DFT results

The C_i defect in silicon (Si) (electrically neutral) was studied in HSE06 (partly with r2SCAN force constants) + T-matrix (remark: not checked against measurements; rough, as its electronic state depends on the k-points; rough, as an atom is too loosely held to be harmonic), where its resonant frequency of phonon–defect scattering equals 2.6 THz.
Within r2SCAN + T-matrix, the Al_C defect in 3C-silicon carbide (net charge +3 e, 2 unpaired e⁻, Al relaxed off-site as in an interstitial-vacancy complex) (remark: not checked against measurements; the defect's scattering is probably a little low; a weak resonance can come from the cell's size; leaves out scattering by the defect's spin or reorientation) is found to have a resonant frequency of phonon–defect scattering of 5.0 THz.
Within HSE06 (partly with r2SCAN force constants) + T-matrix, the Fe_B defect in c-boron nitride (in the q = +1 charge state) (remark: not checked against measurements; the defect's scattering is probably a little low; a weak resonance can come from the cell's size; from a small supercell, whose images affect the defect strongly) is found to have a resonant frequency of phonon–defect scattering of 8.0 THz.
Mo on C's site in C [Fd-3m] (charge +1, 1 unpaired electron) was studied in HSE06 (partly with r2SCAN force constants) + T-matrix (remark: not checked against measurements; leaves out scattering by the defect's spin or reorientation; rough, as its electronic state depends on the k-points), where its resonant frequency of phonon–defect scattering equals 3.1 THz.
Within HSE06 (partly with r2SCAN force constants) + T-matrix, the P_N defect in β-silicon nitride [P63/m] (6h N site, charge +1, 1 unpaired electron) (remark: not checked against measurements; the defect's scattering is probably a little low; a weak resonance can come from the cell's size; leaves out scattering by the defect's spin or reorientation; this method makes the pure crystal's conductivity far too high) is found to have a resonant frequency of phonon–defect scattering of 2.8 THz.
Within HSE06 (partly with r2SCAN force constants) + T-matrix, Ge on Al's site in alpha-Al2O3 [R-3c] (charge -3, Ge relaxed off the site) (remark: not checked against measurements; the defect's scattering is probably a little low; a weak resonance can come from the cell's size) is found to have a resonant frequency of phonon–defect scattering of 3.1 THz.
The Hf_Al defect in aluminum nitride (AlN) (in the q = +1 charge state) was studied in r2SCAN + T-matrix (remark: not checked against measurements; the defect's scattering is probably a little low; a weak resonance can come from the cell's size), where its resonant frequency of phonon–defect scattering equals 3.1 THz.
Within HSE06 (partly with r2SCAN force constants) + T-matrix, the P_As defect in aluminum arsenide (AlAs) (electrically neutral) (remark: not checked against measurements) is found to have a resonant frequency of phonon–defect scattering of 4.5 THz.
The Fe_i defect in bixbyite indium oxide [Ia-3] (charge state +2, 4 unpaired electrons) was studied in HSE06 (partly with r2SCAN force constants) + T-matrix (remark: not checked against measurements; the defect's scattering is probably a little low; a weak resonance can come from the cell's size; leaves out scattering by the defect's spin or reorientation; rough, as an atom is too loosely held to be harmonic; rough, as it relaxed to another structure than r2SCAN's; that move may be an artifact of one k-point), where its resonant frequency of phonon–defect scattering equals 1.2 THz.
Within r2SCAN + T-matrix, Er on Si's site in zinc-blende GeSi [F-43m] (ordered model, charge -1, Er relaxed off the site) (remark: not checked against measurements; the real, disordered material conducts heat much less well; rough, as an atom is too loosely held to be harmonic) is found to have a resonant frequency of phonon–defect scattering of 0.93 THz.
Within HSE06 (partly with r2SCAN force constants) + T-matrix, the Zr_B defect in cubic boron arsenide [F-43m] (net charge +1, off-centre Zr in the optimised geometry) (remark: not checked against measurements; from a small supercell, whose images affect the defect strongly) is found to have a resonant frequency of phonon–defect scattering of 3.3 THz.
The Ni_Ga defect in gallium arsenide (GaAs) (charge state -1, 2 unpaired electrons) was studied in r2SCAN + T-matrix (remark: not checked against measurements; the defect's scattering is probably a little low; a weak resonance can come from the cell's size; leaves out scattering by the defect's spin or reorientation), where its resonant frequency of phonon–defect scattering equals 1.4 THz.
La on Ga's site in wurtzite GaN [P63mc] (neutral) was studied in PBEsol (partly with r2SCAN force constants) + T-matrix (remark: not checked against measurements; from a small supercell, whose images affect the defect strongly), where its resonant frequency of phonon–defect scattering equals 2.5 THz.
The Se_O defect in indium gallium zinc oxide (ZnInGaO4) [R3m] (ordered structure, O site coordinated by 1 Ga and 3 Zn, neutral charge state) was studied in PBEsol (partly with r2SCAN force constants) + T-matrix (remark: not checked against measurements; the real, disordered material conducts heat much less well), where its resonant frequency of phonon–defect scattering equals 2.0 THz.
Sn on Al's site in zinc-blende AlP [F-43m] (charge +1) was studied in HSE06 (partly with r2SCAN force constants) + T-matrix (remark: not checked against measurements; the defect's scattering is probably a little low; a weak resonance can come from the cell's size), where its resonant frequency of phonon–defect scattering equals 2.6 THz.
Within PBEsol (partly with r2SCAN force constants) + T-matrix, interstitial H in diamond-cubic Ge [Fd-3m] (charge +1) (remark: not checked against measurements; the host's gap nearly or wholly closes in this functional; rough, as an atom is too loosely held to be harmonic) is found to have a resonant frequency of phonon–defect scattering of 1.6 THz.
Within PBEsol (partly with r2SCAN force constants) + T-matrix, the P_Zn defect in zinc oxide (ZnO) (in the q = +3 charge state) (remark: not checked against measurements; the defect's scattering is probably a little low; a weak resonance can come from the cell's size) is found to have a resonant frequency of phonon–defect scattering of 2.0 THz.
Within r2SCAN + T-matrix, the Cu_i defect in zinc blende boron phosphide (in the q = +1 charge state) (remark: not checked against measurements) is found to have a resonant frequency of phonon–defect scattering of 3.7 THz.
Within HSE06 (partly with r2SCAN force constants) + T-matrix, the H_Sb defect in gallium antimonide (GaSb) (net charge -2, off-centre H in the optimised geometry, akin to an interstitial with an adjacent vacancy) (remark: not checked against measurements; the defect's scattering is probably a little low; a weak resonance can come from the cell's size; from a small supercell, whose images affect the defect strongly; rough, as an atom is too loosely held to be harmonic) is found to have a resonant frequency of phonon–defect scattering of 1.1 THz.
Within PBEsol (partly with r2SCAN force constants) + T-matrix, the La_Ga defect in monoclinic gallium oxide (Ga_oct site, q = 0) (remark: not checked against measurements) is found to have a resonant frequency of phonon–defect scattering of 1.3 THz.